Calculated properties

DFT-PBEsol gives a WZ-BP layer (thickness d = 10 µm, doping N = 6 × 10¹⁵ cm⁻³) an excess energy over the binary phases of 7.2 meV per atom.
DFT-PBEsol gives a 20-micron zincblende GaP film with a doping level of 5 x 10^15 cm^-3 an excess energy over the binary phases of 0.0 meV per atom.
DFT-PBEsol gives a 20-micron zincblende AlN film with a doping level of 4 x 10^15 cm^-3 an excess energy over the binary phases of 22.7 meV per atom.